At the CCSD(T)//ωB97X-D3(BJ) level, the gas-phase dissociation OiPr → Me2CO + H (parent molecule: isopropoxyl radical) (remark: not checked against measurements) shows a BDE(0 K) of 0.43 eV.
At the r²SCAN level, an interstitial metal atom, Ru, in a-SiN:H with hydrogen concentration of 20 at.% (q = +4, E_F = E_g/2 above the VBM, average of the lowest-energy sites of all cells) (remark: not checked against measurements; the glass is a bond-switching model; charge or spin leaves the guest in some cells; an electronic state is unsure) shows an E_sol vs. bulk Ru of 9.90 eV and a solution energy relative to an isolated Ru atom of 3.63 eV.
At the transition-state theory on ωB97M-V//r2SCAN+rVV10 level, bis(ethylcyclopentadienyl)ruthenium adsorbed on a full inhibitor layer of butyl(dimethylamino)dimethylsilane (bound by SiMe2(nBu)(NMe2) + H* → SiC6H15* + C2H7N; 2.1 per nm²) on amorphous SiO₂ with 4.1 OH per 100 Å² of surface (supercell area of 1.45 nm²) (remark: not checked against measurements; one patch of a glass that a learned potential made; the slab has a lower form; with estimated vibrations) shows an activation energy for molecular desorption from the Arrhenius equation at 250 °C of 0.75 eV, a log10 of the molecular desorption rate constant in s⁻¹ at 150 °C of 9.3, a log10 of the molecular desorption rate constant in s⁻¹ at 250 °C of 11.1 and a log10 of the molecular desorption rate constant in s⁻¹ at 350 °C of 12.2.
At the r²SCAN level, the Sc–Mg complex (ScGa–MgGa) in gallium nitride (q = -1, point group Cs) shows a mean separation of the defect's magnesium atom from 4 neighbouring nitrogen atoms of 2.032 Å and a total magnetic moment (spin contribution) of 0 μ_B.
At the ωB97M-V//r2SCAN+rVV10 level, the reaction [C4H4N]* + Hf(NMe2)4 → NMe2* + [C4H4N]Hf(NMe2)3 (Hf(NMe2)4 = tetrakis(dimethylamido)hafnium) at a full inhibitor layer of pyrrole (bound by pyrrole + OH* → C4H4N* + H2O; 3.3 per nm²) on amorphous HfO₂ with 6.7 OH per 100 Å² of surface (supercell area of 1.19 nm²) (remark: not checked against measurements; from a constrained structure, not a true saddle; one patch of a glass that a learned potential made; the constraint may raise the top) shows an energy of the transition state with respect to the separated reactants of 0.13 eV and a ΔE‡ (from the adsorbed state) of 1.26 eV.
At the HSE06 on r2SCAN+rVV10 geometries level, Ca-doped polar orthorhombic Hf₀.₅Zr₀.₅O₂ (Pca2₁) with Ca on 3.12% of cation sites and charge-compensating vacancies on 1.56% of O sites ((111)-oriented film at -3% biaxial strain, single Zr₁₆Hf₁₅CaO₆₃ special quasirandom structure) (remark: not checked against measurements) shows a theoretical electronic band gap (counting any defect levels) of 5.21 eV.
At the ωB97M-V//ωB97X-D3(BJ) level, the gas-phase bond fission of VF₅ yielding VF₄ + F (remark: not checked against measurements; a structure keeps a stray imaginary mode) shows a BDE(0 K) of 2.39 eV.
At the LAK on r2SCAN geometries level, an O atom (bonded to 2 Ga and 1 Zn; 3.08 Å from the defect) at interstitial H (charge -1; as H on metal; nearest metals Ga at 1.6 Å, Ga at 2.4 Å, Ga at 2.7 Å, Ga at 2.8 Å and Zn at 3.4 Å) in a-In–Ga–Zn–O with cation ratio In:Ga:Zn = 1:2:1 (remark: such values missed their lab check; a learned potential made the glass; usually not the lowest form at this charge) shows a nuclear quadrupole coupling constant C_Q of ¹⁷O of 5.16 MHz.
At the one-shot HSE06 on r2SCAN+rVV10 orbitals and geometries level, a free-standing (110) film of 12 cation layers cut from cubic (fluorite, Fm-3m) CeO2 (bare) (remark: this method missed its lab check; the k-mesh can miss a band edge) shows a depth of the bulk valence band maximum below the average of the two surface vacuum levels of 6.03 eV.
At the LAK on r2SCAN geometries level, 3C-SiC (F-43m) with Sb on 6.25% of the Si sites (3.0×10²¹ cm⁻³) (periodic array of neutral dopants, at the undoped r2SCAN lattice, no spin-orbit coupling) (remark: the same calculation in HSE06 missed its lab check) shows a Fermi level position above the VBM of 2.940 eV, an optical effective mass of the conduction electrons of 0.418 m_e and an unscreened plasma frequency of 3.16 eV.
At the HSE06 level, Hg incorporated on the Zr sublattice (HgZr) in m-zirconia (lowest-energy configuration for each charge state) (remark: not checked against measurements) shows an algebraically smallest eigenvalue of P_ij, the elastic dipole tensor, in the -2 charge state with E_F at the valence-band edge (positive if the crystal expands) of 6.2 eV, an intermediate principal value of the elastic dipole tensor (positive = expansive) for charge state -2, Fermi level at the VBM of 13.2 eV and a highest elastic dipole principal value for the defect with charge -2, Fermi level at the top of the valence band (expansion positive) of 18.4 eV.
According to HSE06 (partly with r2SCAN force constants) + T-matrix and Boltzmann transport, Sn on Si's site in 3C-SiC in F-43m (neutral, 1e20 defects/cm³) (remark: the same calculation in r2SCAN missed its lab check; from a small supercell, whose images affect the defect strongly) has an average inverse phonon lifetime due to defects at 2 THz of 1.0 ns⁻¹, an average inverse phonon lifetime due to defects at 3 THz of 11 ns⁻¹, an average inverse phonon lifetime due to defects at 4 THz of 140 ns⁻¹, an average inverse phonon lifetime due to defects at 6 THz of 170 ns⁻¹, an average inverse phonon lifetime due to defects at 8 THz of 72 ns⁻¹ and an average inverse phonon lifetime due to defects at 12 THz of 62 ns⁻¹.
At the ωB97M-V/SMD//B3LYP-D4 with no outer waters level, [Au(H₂O)₂]⁺(aq) + C₃H₄N₂(aq) ⇌ [Au(C₃H₄N₂)(H₂O)]⁺(aq) + H₂O (ligand, in any protonation state: pyrazole) (remark: this method missed its lab check; the method's mean absolute error on like measurements is 8.1 log units) shows a log10 of the association constant at 25 °C of 10.7 and a Δ_rG° at 25 °C of -61.0 kJ mol⁻¹.
At the r²SCAN level, a Zn atom (bonded to 4 O at 1.93 to 2.04 Å) (the lower in coupling of 2 such) in a-In–Ga–Zn–O with cation ratio In:Ga:Zn = 1:1:2 (pristine structure from quench run 4) (remark: such values missed their lab check; a learned potential made the glass) shows a QCC C_Q for Zn-67 of -14.9 MHz and a quadrupole asymmetry parameter η of 0.82.
At the r²SCAN level, C at a (10-13)[1-210] STGB in hcp Ru (interstitial solute, N/A = 1.5 nm⁻²) shows a minimum C-Ru distance of 2.09 Å, a q_Bader(C solute) of -0.87 e and a Δδ_n (normal expansion, relative to clean GB) of 0.05 Å.
According to r2SCAN+rVV10//rev-vdW-DF2, the reaction acac* → CH₃C(O)CHC(CH₂)O* + H* on Co/Si-terminated CoSi(100) (acac: acetylacetonate) (remark: not checked against measurements; the slab's lower magnetic state isn't used) has a reaction energy relative to isolated adsorbed species, without coadsorbate interactions of 0.13 eV.